Q: What does PBEsol give for Sc$_7$TiMo$_2$Al$_6$ (C2)?
A: The mean Sc–neighbor distance (14 nearest neighbors) is 3.069 Å and the mean Ti–neighbor distance (14 nearest neighbors) is 3.006 Å.

Q: What does PBEsol give for ScTi7Mo2Al6 (C2)?
A: The mean Sc–neighbor distance (14 nearest neighbors) is 2.965 Å and the mean Ti–neighbor distance (14 nearest neighbors) is 2.927 Å.